First-principles data

Formula	Method	Remark	Adatom adsorption energy E_ads (gas-phase atom as zero, negative if bound) [eV]
single tungsten atom on the (110) face of silver	RPBE	the same calculation in r2SCAN+rVV10 missed its lab check on metal adatoms; the adatom is metastable, as it's lower once it enters or rearranges the surface	-2.522
a single Ag adatom on Ta(110) under 3% of biaxial tension	RPBE	the same calculation in r2SCAN+rVV10 missed its lab check on metal adatoms	-2.568
single gold atom on the (211) face of tungsten	GGA-PBEsol	the same calculation in r2SCAN+rVV10 missed its lab check on metal adatoms	-4.517
single chlorine atom on the (10-10) face of ruthenium	r2SCAN+rVV10	not checked against measurements; the slab's magnetism may be an artefact	-4.117